Formula & Space group & Case & Theory & Remark & Result \\
\hline
SrRuIrO6 & P312 & - & r²SCAN & doubtful & lattice constant a 5.289 Å; lattice constant c 5.159 Å; density 6.336 g/cm³; mean distance to the nearest neighbour 2.006 Å; mean distance from Sr to its 6 nearest neighbours 2.548 Å \\
ordered In0.75Ga0.25Se & P-6m2 & S dopant on a Se site (site 1 of 4), 1 in 24 & r2SCAN+D3(BJ) & - & lattice constant a 3.943 Å; lattice constant c 33.52 Å; mean distance from the doped site to its 3 nearest neighbours 2.408 Å; change in volume per atom -0.465 % \\
Sb2SeTe2 & P-1 & P dopant on a Se site (3-fold site), 1 in 6 & r2SCAN+D3(BJ) & - & lattice constant a 4.161 Å; lattice constant b 11.02 Å; lattice constant c 11.32 Å; mean distance from the doped site to its 3 nearest neighbours 2.629 Å; change in volume per atom -1.171 % \\
RuTlF6 & R-3 & Pb dopant on a Ru site, 1 in 4 & r²SCAN & - & lattice constant a 5.487 Å; lattice constant c 15.88 Å; mean distance from the doped site to its 6 nearest neighbours 2.080 Å; change in volume per atom 1.276 % \\
SrCa2Zn2 & I4/mmm & - & r²SCAN & - & lattice constant a 4.970 Å; lattice constant c 12.82 Å \\
TaW3Se6Te2 & Pmm2 & Ga dopant on a W site (site 2 of 3), 1 in 6 & rVV10 & - & lattice constant a 3.521 Å; lattice constant b 13.20 Å; lattice constant c 6.112 Å; mean distance from the doped site to its 6 nearest neighbours 2.682 Å; change in volume per atom 2.471 % \\
Sc2AsO & R-3m & - & r²SCAN & - & lattice constant a 3.511 Å; lattice constant c 17.33 Å \\
PtPdNi2 & R-3m & - & GGA-PBEsol & - & lattice constant a 2.667 Å; lattice constant c 25.08 Å; density 13.51 g/cm³; mean distance to the nearest neighbour 2.592 Å; shortest distance between two atoms 2.588 Å \\
Pd2Si & P-62m & Mn substituting for Si (site 1 of 2), 16.7% Mn & r²SCAN & - & lattice constant a 6.449 Å; lattice constant c 3.613 Å; mean distance from the doped site to its 9 nearest neighbours 2.585 Å; change in volume per atom 2.498 % \\
Sr2MgTeO6 & C2/m & - & HSE & - & lattice constant a 9.685 Å; lattice constant b 5.593 Å; lattice constant c 5.626 Å \\
Mg3Ag3Zn2 & Immm & - & r²SCAN & - & lattice constant a 3.329 Å; lattice constant b 4.511 Å; lattice constant c 18.22 Å; density 6.399 g/cm³; mean distance to the nearest neighbour 2.743 Å; shortest distance between two atoms 2.681 Å \\
InGaBAs3 & Imm2 & Al substituting for In, 1 in 5 & r²SCAN & - & lattice constant a 3.830 Å; lattice constant b 3.835 Å; lattice constant c 17.04 Å; mean distance from the doped site to its 4 nearest neighbours 2.434 Å; change in volume per atom -1.563 % \\